Simulation summary

a Si vacancy near the interface of HfO2 on Si(001), 8.5 Å into the Si from interface 1, the upper (001) face of Si against HfO2, at a site bonded to 4 Si, Fermi level at the VBM of Si, against Si by DFT-r2SCAN (remark: one site in one model; the defect moves or rebonds away from this site; not converged with the cell's size; not checked against measurements) -> formation energy (charge -1) 4.44 eV
gas-phase reaction WO3 → WO2 + O by ωB97M-V//PBE0-D3(BJ) (remark: not checked against measurements; spin-contaminated) -> reaction enthalpy at 298 K 574.9 kJ/mol
the reaction Al(Me-amd)Cl2* → AlCl2* + Me-amd* on Al-terminated RuAl(100), Me-amd: N,N'-dimethylacetamidinate by RPBE//rev-vdW-DF2 -> activation barrier from the adsorbed reactant 1.27 eV, energy of the transition state relative to the gas-phase reactant 0.42 eV
zinc-blende GaAs (space group F-43m), P on Ga's site, in its lowest form at each charge by DFT-r2SCAN -> relaxation volume (charge +2, Fermi level at the valence band top) 1.7 Å³, relaxation volume (charge +2, Fermi level at the conduction band bottom) 37.1 Å³, slope of the formation energy with tensile biaxial strain in the (001) plane (charge +2, Fermi level at the valence band top) -9 meV/%, slope of the formation energy with tensile strain under uniaxial stress along [110] (charge +2, Fermi level at the valence band top) -4 meV/%
CuAl (space group C2/m, monoclinic), antisite Al on the Cu sublattice (AlCu), site of multiplicity 4 and symmetry m, lowest such form found, cell with β = 125° by RPBE + dilute-defect thermodynamics (remark: not checked against measurements) -> effective (Arrhenius) formation energy at 300 °C (stoichiometric crystal) 0.51 eV, effective (Arrhenius) formation energy at 300 °C (0.2 at.% excess Al) 0.00 eV, effective (Arrhenius) formation energy at 300 °C (0.2 at.% excess Cu) 0.86 eV
amorphous HfO2 with 6.7 OH/nm², reaction C5H13O3Si* + H2 → C5H14O3Si + H* at a full inhibitor layer of trimethoxy(propyl)silane (bound by Si(nPr)(OMe)3 + H* → SiC5H13O2* + CH4O; 2.5 per nm²), 1.19 nm² cell, gas at 10 Pa by transition-state theory on rev-vdW-DF2//r²SCAN+rVV10 (remark: r2SCAN+rVV10 missed its lab check on layers' densities and losses; a higher saddle may lie on the way; an approximate top, which may be no true saddle; an unconfirmed saddle; one patch of a glass that a learned potential made; the loss may only thin the layer; the reference surface relaxed to a lower form; the saddle may be that of another motion; with estimated vibrations) -> log10 of the net rate per site in s⁻¹, ignoring competing reactions (150 °C) -18.4, log10 of the net rate per site in s⁻¹, ignoring competing reactions (250 °C) -13.3, log10 of the net rate per site in s⁻¹, ignoring competing reactions (350 °C) -10.6, log10 of the net rate per site in s⁻¹, ignoring competing reactions (450 °C) -8.7
single gas-phase pair of neutral Cl and Rh atoms, lowest electronic state found, classical scattering by the repulsive part of the potential, by centre-of-mass energy by scalar-relativistic CCSD(T) (remark: not checked against measurements) -> momentum-transfer cross section (at 100 eV) 3.70 Å², momentum-transfer cross section (at 300 eV) 2.35 Å², momentum-transfer cross section (at 1000 eV) 1.25 Å², momentum-transfer cross section (at 3000 eV) 0.609 Å²
gas-phase reaction SrCp2 + NH3 → SrCp(NH2) + CpH by transition-state theory on ωB97M-V (remark: not checked against measurements; the saddle lies below the separated products; the barrier from the reactants' complex may be much higher) -> log10 of the rate per molecule in s⁻¹ under 100 Pa of the co-reactant (200 °C) -8.8, log10 of the rate per molecule in s⁻¹ under 100 Pa of the co-reactant (300 °C) -6.0, log10 of the rate per molecule in s⁻¹ under 100 Pa of the co-reactant (400 °C) -4.6
single gas-phase pair of neutral Ar and Cd atoms, lowest electronic state found, spin-unrestricted by scalar-relativistic CCSD(T) (remark: the basis may hold a barely bound electron too tightly; unlike r2SCAN's) -> net number of unpaired spins (0.45 Å apart) 2
gas-phase reaction MoO2Br2 + SiH3NHSiH3 → MoO(N(SiH3)2)(OH)Br2, second reactant: a molecular model of an imide bridge; surface modeled: silicon nitride by transition-state theory with Eckart tunneling on ωB97M-V//ωB97X-D3(BJ) (remark: not checked against measurements) -> log10 of the rate constant in cm³ molecule⁻¹ s⁻¹ (100 °C, high-pressure limit) -30.3, log10 of the rate constant in cm³ molecule⁻¹ s⁻¹ (200 °C, high-pressure limit) -27.4, log10 of the rate constant in cm³ molecule⁻¹ s⁻¹ (300 °C, high-pressure limit) -25.4, log10 of the rate constant in cm³ molecule⁻¹ s⁻¹ (400 °C, high-pressure limit) -23.9
polar orthorhombic (Pca21) Hf0.5Zr0.5O2 with Ca on 3.12% of the cation sites and compensating vacancies on 1.56% of the O sites, (001) film at -1% biaxial strain, one quasi-random Zr16Hf15CaO63 cell, uniform polarization reversal through the tetragonal structure by DFT-r2SCAN (remark: the same calculation in r2SCAN+rVV10 missed its lab check; real films switch at far lower fields) -> intrinsic coercive field from the path's steepest slope (forward) 10.3 MV/cm, intrinsic coercive field from the path's steepest slope (backward) 8.7 MV/cm
gas-phase dissociative electron attachment e⁻ + SbMe2(NCO) → SbMe2 + NCO⁻ by CCSD(T)//ωB97X-D3(BJ) (remark: not checked against measurements) -> thermochemical threshold energy at 0 K -0.02 eV
reaction Ni(CH3NC(CH3)NCH2)(Me-amd)* → Ni(Me-amd)* + CH3NC(CH3)NCH2* on Ni-terminated δ-Ni2Si(100) (axes b < a < c), Me-amd: N,N'-dimethylacetamidinate by harmonic transition-state theory on optB88-vdW//rev-vdW-DF2 (remark: the same calculation in rev-vdW-DF2 missed its lab check on barriers) -> log10 of the forward rate constant in s⁻¹ (200 °C) 10.5, log10 of the forward rate constant in s⁻¹ (300 °C) 11.0, log10 of the forward rate constant in s⁻¹ (400 °C) 11.4, log10 of the backward rate constant in s⁻¹ (300 °C, per site at unit coverages) 8.6
a-Ga2O3, Ga atom (neighbours O at 1.86, 1.88, 1.91, 2.02 and 2.06 Å; nearest metal Ga at 2.90 Å; 4.49 Å from the defect) at an O vacancy holding one H (charge 0; as H on metal; the missing O was bonded to 3 Ga; nearest metals Ga at 1.4 Å, Ga at 1.8 Å, Ga at 2.6 Å, Ga at 3.4 Å and Ga at 3.5 Å) by HSE06 on r²SCAN geometries (remark: a learned potential made the glass; this form is never the stable one in HSE06) -> net s spin on the atom (in its PAW sphere) 0.002 electrons, net p spin on the atom (in its PAW sphere) 0.003 electrons, net d spin on the atom (in its PAW sphere) 0.002 electrons
w-GaN:In with In at 33.3% of cation sites, stress-free, one quasi-random Ga32In16N48 cell, single domain by DFT (LDA) (remark: the same calculation in r2SCAN+rVV10 missed its lab check) -> piezoelectric constant d33 4.3 pm/V, piezoelectric constant d31 -2.2 pm/V, piezoelectric constant d15 -4.9 pm/V, piezoelectric constant d33,f of a clamped film (along c) 2.92 pm/V
amorphous SiO2 with 4.1 OH per nm², etch step (*O)2SiF2 + CF2(g) → (*O)SiF2-CF2-*O (CF2 inserting into the Si-O back bond; once the site has reacted with 1 HF), at a site with one Si that starts bonded to F at 1.57, F at 1.58, O at 1.59 and O at 1.61 Å, whose 1.61 Å bond breaks, 1.45 nm² cell by r²SCAN+rVV10 (remark: not checked against measurements; one patch of a glass that a learned potential made; one site of one small amorphous model; the surface is metastable, as it has a lower form) -> adsorption energy before reaction (negative if bound) -0.39 eV, reaction energy (from the separated reactants to the product) -0.99 eV, reaction energy (from the separated reactants to the product, at the best site found) -1.08 eV
clean Mo(110), reaction aniline → NHPh* + H* (by N-H scission), 1.12 nm² cell, gas at 10 Pa by transition-state theory on optB88-vdW//r²SCAN+rVV10 (remark: r2SCAN+rVV10 missed its lab check on sticking probabilities) -> Arrhenius activation energy of the reaction from the adsorbed state (250 °C) 0.75 eV, log10 of the rate constant of the reaction from the adsorbed state in s⁻¹ (250 °C) 6.2, log10 of the reverse rate constant in s⁻¹ (250 °C) 2.6, log10 of the reaction probability per collision (250 °C) 0.0
single gas-phase pair of neutral Sb and Hf atoms, lowest electronic state found, the interaction energy over the bare nuclei's repulsion by scalar-relativistic r²SCAN (remark: not checked against measurements; lacks spin-orbit coupling, which matters here) -> screening function (1.8 Å apart) 0.000303, screening function (2 Å apart) 6.68e-05, screening function (2.2 Å apart) -6.02e-05, screening function (2.4 Å apart) -0.000116
BAs (space group F-43m, cubic), (111) intrinsic stacking fault, under 2% tensile biaxial strain in the plane by PBEsol on r²SCAN geometries (remark: not checked against measurements) -> fault energy 73.7 mJ/m²
amorphous Al2O3 surface with F at an areal density of 7.2 atoms/nm², surface O atom (bonded to 2 Al, and to Si of the adsorbate; 2.1 Å below the adsorbate-free surface's top heavy atom) beside reacted SiF4 (split into F3Si (on Al, F and O) and F (on Al)), coverage 0.90 per nm² by r²SCAN on r²SCAN+rVV10 geometries (remark: one small patch, and a learned potential made the glass; the surface is metastable, as it has a lower form; other products may be lower) -> Bader charge of O (ground state) -1.64 e, Bader charge of O (with the core hole, counting its charge) -0.93 e
CoSi2 (space group Fm-3m, cubic), Re interstitial (Re_i) by RPBE (remark: not checked against measurements) -> formation energy relative to that of Re's most stable site (extreme Co-rich limit, where a native defect costs no energy) 0.04 eV, formation energy relative to that of Re's most stable site (extreme Si-rich limit, where a native defect costs no energy) 0.00 eV, formation energy relative to that of Re's most stable site (chemical potentials midway between their two extremes) 0.00 eV
clean Ru(0001), reaction Hf(OtBu)4 → C16H35HfO4* + H* (by C-H scission; Hf(OtBu)4 = tetrakis(tert-butoxo)hafnium), 1.57 nm² cell, gas at 10 Pa by transition-state theory on rev-vdW-DF2//r²SCAN+rVV10 (remark: this method missed its lab check on sticking probabilities; with estimated vibrations) -> Arrhenius activation energy of the reaction from the adsorbed state (250 °C) 0.44 eV, log10 of the rate constant of the reaction from the adsorbed state in s⁻¹ (250 °C) 9.0, log10 of the reverse rate constant in s⁻¹ (250 °C) 5.8, log10 of the reaction probability per collision (250 °C) 0.0
Mn6/W(110), lowest form found, unreacted with the surface by RPBE (remark: the same calculation in r2SCAN+rVV10 missed its lab check) -> binding energy per atom against isolated adatoms (positive if bound) 0.26 eV, energy to detach one atom as an isolated adatom 0.42 eV, binding energy per atom against free atoms (positive if bound) 3.31 eV, energy to split into adsorbed clusters of 4 and 2 atoms 0.64 eV, energy to split into adsorbed clusters of 3 and 3 atoms 0.64 eV
hydroxylated MgO(111), with 13.1 bridging OH per nm², band of the bend of OH bonded to three Mg (6 modes per cell) at the reacting site after the step O-H* + MoO2Cl2 → O-MoO2Cl* + HCl, 0.9 nm² cell by DFT-PBEsol (remark: not checked against measurements; the product may have lower forms; less sure, as it couples to atoms that were held; rough, from few k-points) -> infrared intensity (per cell, summed over both in-plane directions) 1200 km/mol